1. hydroxylated monoclinic HfO2(-111), with 2.3 terminal OH and 2.3 bridging OH per nm², surface Hf atom (bonded to 7 O, and to F of the adsorbate; 1.9 Å below the adsorbate-free surface's top heavy atom) beside reacted ClF3 (split into ClF2 (on Hf) and F (on Hf)), coverage 0.76 per nm²: r2SCAN ΔSCF on r2SCAN+rVV10 geometries (remark: its lab check passed, but had no case like this; its calibration, in a metal, may not carry over; other products may be lower; less sure for a transition metal in a compound) BE(Hf 4f7/2) relative to E_vac of the surface prior to adsorption (single-line experimental calibration) 21.94 eV
2. α-quartz SiO2(10-10) with 7.6 vicinal silanols per nm², Hf atom (in Cl3Hf; bonded to 3 Cl, and to 3 O of the surface) of the adsorbed product of the step O-H* + HfCl4 → O-HfCl3* + HCl, adsorbed at a surface density of 0.76 × 10¹⁴ per cm²: HSE06 ΔSCF on r2SCAN+rVV10 geometries (remark: its lab check passed, but had no case like this; its calibration, in a metal, may not carry over; the product may have lower forms; less sure for a transition metal in a compound) BE(Hf 4f7/2) relative to E_vac of the surface prior to adsorption (single-line experimental calibration) 23.26 eV